DFT results

Within PET-OMat-S (machine-learned potential), ReThB4 (Cmmm) is found to have an enthalpy of formation of -0.5 eV/atom.